| compound | system | theory | remark | result |
|---|---|---|---|---|
| Cu(111) (clean surface) | tetrakis(dimethylamido)titanium adsorbed, simulation cell cross-section 0.88 nm² | transition-state theory on rev-vdW-DF2//r2SCAN+rVV10 | this method missed its lab check on desorption; crowded by its periodic images | base-10 logarithm of the rate constant for desorption of the intact molecule in s⁻¹ at 150 °C 11.0 |
| β-Si3N4(0001) terminated with 6.0 Cl/nm² and 6.0 NH/nm² | aniline adsorbed, simulation cell cross-section 1.50 nm² | transition-state theory on ωB97M-V//r2SCAN+rVV10 | not checked against measurements | base-10 logarithm of the rate constant for desorption of the intact molecule in s⁻¹ at 150 °C 12.2; base-10 logarithm of the rate constant for desorption of the intact molecule in s⁻¹ at 250 °C 13.0 |
| amorphous Ta2O5 surface with an OH density of 4.7 nm⁻² | MoO2Cl2 adsorbed on a full inhibitor layer of butylphosphonic acid (bound by BuPO3H2 + OH* → PC4H10O3* + H2O; 4.7 per nm²), simulation cell cross-section 1.27 nm² | transition-state theory on ωB97M-V//r2SCAN+rVV10 | not checked against measurements; one patch of a glass that a learned potential made; the slab has a lower form; with estimated vibrations | base-10 logarithm of the rate constant for desorption of the intact molecule in s⁻¹ at 250 °C 12.6 |
| bare TiN(100) | (2,4-dimethylpentadienyl)(ethylcyclopentadienyl)ruthenium adsorbed on a full inhibitor layer of acetic acid (bound by AcOH → C2H3O2* + ½ H2; 5.6 per nm²), 1.78 nm² cell | transition-state theory on optB88-vdW//r2SCAN+rVV10 | not checked against measurements; its electronic state is in doubt; with estimated vibrations | base-10 logarithm of the rate constant for desorption of the intact molecule in s⁻¹ at 150 °C 11.3; base-10 logarithm of the rate constant for desorption of the intact molecule in s⁻¹ at 250 °C 12.8 |
| W(110) (clean surface) | tetrakis(dimethylamido)hafnium adsorbed on a full inhibitor layer of 3-hexyne (bound by hexyne → C6H9* + ½ H2; 3.4 per nm²), less one molecule per cell,, simulation cell cross-section 1.48 nm² | transition-state theory on rev-vdW-DF2//r2SCAN+rVV10 | not checked against measurements; with estimated vibrations | base-10 logarithm of the rate constant for desorption of the intact molecule in s⁻¹ at 150 °C 11.8 |
| hydroxylated monoclinic ZrO2(-111), with 4.5 bridging OH per nm² | HfCl4 adsorbed on a full inhibitor layer of butylphosphonic acid (bound by BuPO3H2 + OH* → PC4H10O3* + H2O; 4.5 per nm²), less one molecule per cell,, 1.33 nm² cell | transition-state theory on optB88-vdW//r2SCAN+rVV10 | not checked against measurements; a better pose may have been missed; the reference layer relaxed to a lower form; with estimated vibrations | base-10 logarithm of the rate constant for desorption of the intact molecule in s⁻¹ at 150 °C 9.3; base-10 logarithm of the rate constant for desorption of the intact molecule in s⁻¹ at 250 °C 10.7; base-10 logarithm of the rate constant for desorption of the intact molecule in s⁻¹ at 350 °C 11.6 |
| amorphous SiO2 surface with an OH density of 4.1 nm⁻² | tricarbonyl(cycloheptatriene)molybdenum adsorbed on a full inhibitor layer of trimethoxy(propyl)silane (bound by Si(nPr)(OMe)3 + H* → SiC5H13O2* + CH4O; 2.8 per nm²), simulation cell cross-section 1.45 nm² | transition-state theory on HSE06-D3(BJ)//r2SCAN+rVV10 | not checked against measurements; one patch of a glass that a learned potential made; the slab has a lower form; with estimated vibrations | base-10 logarithm of the rate constant for desorption of the intact molecule in s⁻¹ at 150 °C 11.8; base-10 logarithm of the rate constant for desorption of the intact molecule in s⁻¹ at 250 °C 13.0 |
| Ru(0001) (clean surface) | tetrakis(dimethylamido)hafnium adsorbed on a full inhibitor layer of methanethiol (bound by MeSH → CH3S* + ½ H2; 6.3 per nm²), simulation cell cross-section 1.57 nm² | transition-state theory on r2SCAN+rVV10 | not checked against measurements; with estimated vibrations | base-10 logarithm of the rate constant for desorption of the intact molecule in s⁻¹ at 150 °C 11.8 |
| Mo(110) (clean surface) | H2 adsorbed on a full inhibitor layer of aniline (bound by aniline → C6H6N* + ½ H2; 2.6 per nm²), simulation cell cross-section 1.54 nm² | transition-state theory on rev-vdW-DF2//r2SCAN+rVV10 | r2SCAN+rVV10 missed its lab check on layers' densities and losses | base-10 logarithm of the rate constant for desorption of the intact molecule in s⁻¹ at 150 °C 12.6; base-10 logarithm of the rate constant for desorption of the intact molecule in s⁻¹ at 250 °C 12.5; base-10 logarithm of the rate constant for desorption of the intact molecule in s⁻¹ at 350 °C 12.5; base-10 logarithm of the rate constant for desorption of the intact molecule in s⁻¹ at 450 °C 12.4 |
| amorphous Al2O3 with 7.2 OH per nm² | H2 adsorbed on a full inhibitor layer of acetic acid (bound by AcOH + OH* → C2H3O2* + H2O; 5.4 per nm²), 1.11 nm² cell | transition-state theory on rev-vdW-DF2//r2SCAN+rVV10 | r2SCAN+rVV10 missed its lab check on layers' densities and losses; one patch of a glass that a learned potential made; the reference surface relaxed to a lower form; the slab has a lower form | base-10 logarithm of the rate constant for desorption of the intact molecule in s⁻¹ at 350 °C 13.1; base-10 logarithm of the rate constant for desorption of the intact molecule in s⁻¹ at 450 °C 13.0 |
| amorphous HfO2 surface with an OH density of 6.7 nm⁻² | tetrakis(tert-butoxo)hafnium adsorbed on a full inhibitor layer of ethanol (bound by EtOH + OH* → C2H5O* + H2O; 5.9 per nm²), simulation cell cross-section 1.19 nm² | transition-state theory on rev-vdW-DF2//r2SCAN+rVV10 | not checked against measurements; crowded by its periodic images; one patch of a glass that a learned potential made; with estimated vibrations | base-10 logarithm of the rate constant for desorption of the intact molecule in s⁻¹ at 150 °C 11.2 |
| amorphous TiO2 surface with an OH density of 4.1 nm⁻² | H2 adsorbed on a full inhibitor layer of 3-hexyne (bound by hexyne + H* → C6H11*; 2.7 per nm²), simulation cell cross-section 1.46 nm² | transition-state theory on rev-vdW-DF2//r2SCAN+rVV10 | r2SCAN+rVV10 missed its lab check on layers' densities and losses; one patch of a glass that a learned potential made | base-10 logarithm of the rate constant for desorption of the intact molecule in s⁻¹ at 150 °C 12.9; base-10 logarithm of the rate constant for desorption of the intact molecule in s⁻¹ at 250 °C 12.9; base-10 logarithm of the rate constant for desorption of the intact molecule in s⁻¹ at 350 °C 12.9; base-10 logarithm of the rate constant for desorption of the intact molecule in s⁻¹ at 450 °C 12.8 |
| Si(100)-(2×1) with two H per dimer, one on each dimer atom | butanethiol adsorbed, simulation cell cross-section 1.18 nm² | transition-state theory on optB88-vdW//r2SCAN+rVV10 | not checked against measurements | base-10 logarithm of the rate constant for desorption of the intact molecule in s⁻¹ at 150 °C 11.8; base-10 logarithm of the rate constant for desorption of the intact molecule in s⁻¹ at 250 °C 12.7 |